Calculated properties

crystal, space group, functional, calculated band gap E_g [eV]
rhombohedral Co3Nb2Zn2, "R-3m, rhombohedral", HSE, 0.00